Computed values

## Al₃GaAs₃Sb (112̄0) (P3m1, no. 156), 10.2 Å thick layer
hybrid DFT (HSE06) results
calculated band gap: 1.67 eV

## WTa (R3, no. 146)
PET-MAD-S 1.6 (machine-learned potential) results
volume: 17.2 Å³ per atom

## cobalt monosilicide (CoSi) (P2₁/c, no. 14), (010) slab, 8.7 Å thick layer
DFT (r2SCAN) results
work function: 4.57 eV
expt.: CoSi (P213): work function = 4.87 eV (polycrystal)

## SrBe2P2 (I4/mmm), (101) surface, 10.5 Å film
DFT-LDA results
electron affinity: 4.25 eV

## ZnMg₄Sr₅ (P4/mmm, no. 123)
MACE-MPA-0 (machine-learned potential) results
formation energy: -0.08 eV per atom

## GaB₄P₅ (R3m, no. 160), Liᵢ⁰ defect, 30-atom supercell, referenced to the pure elements
hybrid DFT (HSE06) results
remark: doubtful: it includes the strain energy of another functional's geometry
formation energy: 1.34 eV

## AlPt₅Si (P4/mmm, no. 123), Vac_Pt⁰ defect (12-fold site), 28-atom supercell
SCAN results
density of states within about 0.4 eV of the Fermi level: 0.377 states/eV per atom

## CaPd2Sb (Pnma), Ba substituting for Ca, 1 in 8
rVV10 results
density of states within about 0.4 eV of the Fermi level: 0.337 states/eV per atom

## L12 CrPt3 (Pm-3m), Hf substituting for Pt, 1 in 24
MS1 results
remark: doubtful
net spin moment of the cell: 23.98 μB

## Ga6Al2N7P (P3m1), neutral N vacancy (site 4 of 7), 48-atom cell, from the pure elements
hybrid DFT (HSE06) results
remark: doubtful: it includes the strain energy of another functional's geometry
formation energy: 4.14 eV

## Au₂NiFe (P4mm, no. 99)
PBEsol+DMFT results
largest lasting moment of a d shell in the paramagnet: 2.539 μB
largest instantaneous moment of a d shell: 2.743 μB

## HgCdBe₆S₈ (F4̄3m, no. 216)
PBEsol+D3(BJ) results
electron effective mass: 0.21 electron masses